Nb₉AsO₂₅ (space group P4/n, No. 85) (+1.5% uniaxial deformation along [110]) was studied in HSE06, where its calculated band gap E_g equals 3.75 eV.
NaBrF₂ (space group R-3m, No. 166) (ε_biax = -1.2% in the (0001) plane) was studied in DD-RSH-CAM, where its calculated band gap E_g equals 5.93 eV.
Within GAM, Ni₄Cd₃Si (space group P4/mmm, No. 123) (at p = 9 GPa) is found to have a calculated band gap E_g of 0.00 eV.
Ni₆PdPt₂Co₃ (space group Pmm2, No. 25) was studied in HSE06, where its calculated band gap E_g equals 0.00 eV.
CuAuBrI (space group P3m1, No. 156) was studied in HSE06, where its calculated band gap E_g equals 1.27 eV.
Within HSE06, NiPt₄Fe₅ (space group P4/mmm, No. 123) (-1.5% uniaxial deformation along [001]) is found to have a calculated band gap E_g of 0.00 eV.
Within WC, AlIn₃As₂Sb₂ (space group Pmm2, No. 25) is found to have a calculated band gap E_g of 0.00 eV.
Ir₄Ru₂NbTa (space group Pmm2, No. 25) was studied in r²SCAN, where its calculated band gap E_g equals 0.00 eV.
Within optB88-vdW, LuPd4 (space group I4/m) is found to have a calculated band gap E_g of 0.00 eV.
Within HSE12s, CdCa₂Sb₂ (space group Cmc2₁, No. 36) is found to have a calculated band gap E_g of 0.83 eV.
Cd₄Mg₂Se₄TeS (space group Cm, No. 8) was studied in PBEsol, where its calculated band gap E_g equals 0.96 eV.
In the lab, V3B2 (P4/mbm) shows a band gap of 0 eV (metallic, no gap). Within M06-SX, V₃B₂ (space group P4/mbm, No. 127) is found to have a calculated band gap E_g of 0.00 eV.
Within MS2, VSi (space group P2₁3, No. 198) is found to have a calculated band gap E_g of 0.00 eV.
Within rev-vdW-DF2, W₂MoSe₃Te₃ (space group P3m1, No. 156) (at p = 1 GPa) is found to have a calculated band gap E_g of 0.00 eV.
Within r2SCAN+D3(BJ), Hf3ZrS5Te3 (space group P3m1) is found to have a calculated band gap E_g of 0.00 eV.
Within MS2, Ga₆AuLa (space group P4/mmm, No. 123) (ε_biax = +3% in the (001) plane) is found to have a calculated band gap E_g of 0.00 eV.
Experimentally, CuNbO3 (phase not stated) has a band gap of 2.0 eV (approximate). CuNbO3 (space group R-3) was studied in GW (G₀W₀@HSE06), where its calculated band gap E_g equals 2.26 eV.
Within HSE06, Ti2GaN (space group P63/mmc) (+1.6% uniaxial strain along [1-100], other dimensions held) is found to have a calculated band gap E_g of 0.00 eV.
CaAuAs (space group P-6m2) was studied in LDA, where its calculated band gap E_g equals 0.00 eV.
Within PBEsol, TlKI₂ (space group R-3m, No. 166) is found to have a calculated band gap E_g of 2.85 eV.
Within AM05, CoSnAl2 (space group Cmcm) is found to have a calculated band gap E_g of 0.00 eV.
Within evGW0@r2SCAN, vacancy-ordered double perovskite PtRb₂Cl₆ (ε_biax = +0.5% in the (001) plane) is found to have a calculated band gap E_g of 4.82 eV.
Al7PAs2Sb4 (space group R3m) was studied in evGW0@PBEsol, where its calculated band gap E_g equals 1.12 eV.
Within HSE06, W3Pd2 (space group I4/mmm) (+3% biaxial strain in the (110) plane) is found to have a calculated band gap E_g of 0.00 eV.
Within rMS-RPBEl, BaFe4InO7 (space group F-43m) (remark: not the ground state) is found to have a calculated band gap E_g of 0.00 eV.
Pb₄CdS₃Se₂ (space group I4/mmm, No. 139) (at the lattice parameters of MgPb₄S₃Se₂) was studied in MS-PBEl, where its calculated band gap E_g equals 0.85 eV.
wurtz-kesterite FeAg₂SiS₄ (↑↓↑↓ spin order) was studied in AM05, where its calculated band gap E_g equals 0.00 eV.
Within PBEsol, CdLaPTe (space group R-3m, No. 166) is found to have a calculated band gap E_g of 0.31 eV.
Within rVV10, C₂₄H₂₀Si (space group P-42₁c, No. 114) (ε_biax = -1% in the (110) plane) is found to have a calculated band gap E_g of 3.82 eV.
Within WC, Mn₃HgSe₃Te (space group P3m1, No. 156) (remark: not the ground state) is found to have a calculated band gap E_g of 0.00 eV.
Sc₄SiGeO₁₀ (space group I-4m2, No. 119) was studied in WC, where its calculated band gap E_g equals 2.53 eV.
PbZnP₂ (space group Aem2, No. 39) was studied in PBEsol, where its calculated band gap E_g equals 0.00 eV.